DFT (LDA) predicts that Ir substituting for Ga (site 2 of 2) in CaGa4O7 (C2/c) (1 in 8) (remark: doubtful) has a computed widest band gap in the vicinity of the Fermi level of 1.292 eV.
r2SCAN+D3(BJ)+SOC gives a sheet of ordered BiSbS1.5Te1.5 (Pm, No. 6) (number of layers: 1) an electron band mass of 0.22 m_0.
DFT (PBEsol) gives Ag4Cu5 (P-1) a minimum optical phonon frequency ω_min at the Γ point (imaginary modes negative) of 84.36 cm-1.
rVV10 predicts that Ga8BiSe7 (Aem2) (far pair) has a computed HOMO-LUMO gap of 0.000 eV.
HSE06+D3(BJ) gives Si substituting for C in Y2CI2 (R-3m) (1 in 7) a substitutional energy of -0.10 eV.
DFT (PBEsol) predicts that TlInTiF6 (Cm, No. 8) has a heat of formation of -2.69 eV atom⁻¹.
hybrid DFT (HSE06) gives the Fe(Cu) defect in copper metasilicate (Pmma, No. 51) (sublattice concentration 1/8) (remark: not the ground state; doubtful: it includes the strain energy of another functional's geometry) a substitutional energy of -1.38 eV.
DFT (r2SCAN) predicts that the (100) surface of CuAl2-type Ta2Ni (I4/mcm) (12.3 Å film) has a mean density of states in a window of roughly ±0.2 eV centred on EF of 0.985 states/eV per atom.
DFT (PBEsol) predicts that Hf4Ti2Al3C3 (C2/c, No. 15) has a mean density of states in a window of roughly ±0.4 eV centred on EF of 0.375 states/eV per atom.
PBEsol+DMFT predicts that the Al(Si) defect in CaRh2Si2 (I4/mmm, No. 139) (sublattice concentration 1/10) has a max. long-lived d moment (PM state) of 0.054 μ_B and a largest instantaneous d-electron local moment of 1.140 μ_B.
DFT (PBEsol) predicts that the Li(Co)^× defect in spinel LiCo2O4 (simulation box of 28 atoms) has a mean density of states in a window of roughly ±0.4 eV centred on EF of 0.623 states/eV per atom, a spin polarization around the Fermi energy of -64.48 %, a net spin magnetic moment per cell of 5.989 μ_B and a maximum site-projected spin moment of 0.662 μ_B.
WC predicts that Ta2RuRhCo2Al2 (P-4m2, No. 115) has a computed VBM–CBM gap of 0.00 eV.
BEEF-vdW predicts that HfSnS3Te (P3m1, No. 156) (remark: doubtful) has a mean density of states in a window of roughly ±0.4 eV centred on EF of 0.327 states/eV per atom.
DFT (PBEsol) gives the (11-20) surface of Al2PAs (P-6m2) (5.5 Å film) a surface energy per unit area of 0.58 J m⁻².
r2SCAN+D3(BJ) gives Ca14Mg4SN11 (P1, No. 1) a maximum site-projected spin moment of 0.050 μ_B.
HSEsol gives ordered SnSe0.75S0.25Te (Cm, No. 8) (remark: doubtful: it includes the strain energy of another functional's geometry) a ΔH_mix relative to SnSTe (P21/m) and SnSeTe (P21/m) of 0.648 meV atom⁻¹.